Calculated properties

With PBEsol, we obtain for Mg4Ga2N in I41/amd a V/N of 16.1 A^3/atom.